{"compound": "Sr5Ti2N6", "space_group": "C2/c", "system": "interstitial Sr (Sr_{i}), at the allowed chemical potentials that minimize its formation energy", "method": "r²SCAN with HSE06 band edges", "remark": "further charges may be stable", "formation energy with Fermi level at valence band top (charge +2) [eV]": -2.02}